Within HSE06-D3(BJ)//r2SCAN+rVV10 with a ωB97M-V cluster correction, the reaction Cl* + H* → HCl(g) (recombinative desorption) at neighbouring atoms of two dimers in one row (Ge-Cl and Ge-H) on otherwise H-covered Ge(001)-2×1, with one B atom as the first atom's partner in its dimer (no H on B, 2.56 nm² cell) (remark: r2SCAN+rVV10 missed its lab check on barriers; no saddle was found) is found to have an activation energy barrier (E_a) of 2.44 eV.